DFT results

1. LiGdAg2Ir2(SO4)6 (Cc), (110) surface: r²SCAN (remark: perhaps lowered by a distortion) surface energy γ 0.62 J m⁻²
2. Ba2 Hf1 O6 Ti1 (Fm-3m): r²SCAN+U heat of formation -3.58 eV per atom
3. Ge1 Se3 Si1 Te1 (P1): r²SCAN theoretical minimum direct band gap 1.62 eV, theoretical band gap in the presence of spin-orbit coupling 1.39 eV
4. Bi1 C8 Hf4 Sc6 (P2/m): r²SCAN net magnetic moment μ 0.00 μB/atom
5. Be2 Ni5 Ta1 (P4/nmm), (114) surface, nonmagnetic calculation: r²SCAN E_vac − EF 5.06 eV
6. Nb8 O1 (Fmmm): r²SCAN bulk modulus B 193 GPa
7. Na1 O4 Ti5 (R3m): r²SCAN+rVV10 modulus of elasticity in shear 120 GPa, Young's modulus E 292 GPa
8. Al1 Fe1 Ta1 (Imma): r²SCAN cell volume per atom 14.3 A^3/atom
9. K2 O4 Ti1 (C2/c): r²SCAN net magnetic moment μ 0.00 μB/atom
10. Mg1 Po4 Y2 (Pnma): r²SCAN+rVV10 density 6.65 g/cm3, decomposition energy ΔEd (compound minus competing phases) 43 meV/atom, E_coh 4.03 eV per atom
11. As4 Mn5 (Cmc21), (001) surface: r²SCAN surface energy γ 0.80 J m⁻²
12. C1 Re4 Ta4 (P4/mmm), (110) surface: r²SCAN surface energy γ 3.07 J m⁻²
13. RbAg6Cl12 (R-3): r²SCAN+rVV10 bulk modulus B 23 GPa
14. B10 Fe1 La2 (Pbam): r²SCAN theoretical band gap 0.00 eV
15. Ba1 In1 Pb1 Pd1 Rh1 (P4/nmm), (103) surface: r²SCAN E_vac − EF 3.49 eV
16. MgAlAsTe (Pca21), Si on As's site: the study of a defect (r²SCAN+rVV10, against HSE06's band edges) ΔEf of the defect at midgap under optimal growth conditions for its formation 0.93 eV